Calculated properties

Q: What does DFT-r2SCAN give for Ir2Pt in No. 71 (on the lattice of Ir2Ni)?
A: The ρ(300 K) is 4.9 μΩ-cm.

Task: estimate the DFT-r2SCAN result for CsNaSeF6 in P312 (+1% biaxial strain in the (0001) plane).
Answer: lattice constant a 5.822 Å, c 6.260 Å, ρ 3.152 g cm⁻³, nearest-neighbor distance averaged over all atoms 2.109 Å, distance from cesium to the closest atom in its first coordination shell 3.009 Å and longest Cs bond length in the first coordination shell 3.009 Å

Task: estimate the DFT-HSE06 result for Nb2CrMn in No. 225.
Answer: N(E) within ~0.2 eV of EF 0.697 states/eV per atom and mean magnitude of the group velocity on the Fermi surface 4.848 10⁵ m/s

Task: estimate the r2SCAN+D3(BJ) result for GaPSe4 in P-42c (at 1 GPa).
Answer: lowest ω_opt(Γ) (< 0 if imaginary) 51.00 cm⁻¹

Q: What does SevenNet-0 (machine-learned potential) give for NaYIn2I6 in R3?
A: The lowest ω_opt(Γ) (< 0 if imaginary) is 26.29 cm⁻¹.

Q: What does WC give for magnesium hexafluorostannate in No. 12 (remark: doubtful)?
A: The mh* (harmonic average over directions) is 3.672 m₀.

Task: estimate the AFQMC result for AgGaGeO4 in No. 82.
Answer: atomization energy per atom 4.545 eV atom⁻¹

Task: estimate the SevenNet-0 (machine-learned potential) result for Bi2GaO4F in No. 12.
Answer: lowest ω_opt(Γ) (< 0 if imaginary) 41.40 cm⁻¹

Task: estimate the DFT-HSE06 result for CaAuCd3 in No. 107.
Answer: calculated energy band gap 0.00 eV

Task: estimate the PET-OMat-S (machine-learned potential) result for Pb3GeSe4 in No. 123.
Answer: lowest ω_opt(Γ) (< 0 if imaginary) -121.0 cm⁻¹

Q: What does rMS-RPBEl give for Mg4GaSn in No. 123?
A: The volume per atom is 24.9 A^3/atom.

Q: What does DFT-r2SCAN give for Ru5Ge in No. 10?
A: The lattice constant a is 3.774 Å, the length of lattice vector b is 3.782 Å, the c is 6.081 Å, the ρ is 11.61 g cm⁻³, the nearest-neighbor distance averaged over all atoms is 2.602 Å and the avg. distance from Ge to its 12 NNs is 2.728 Å.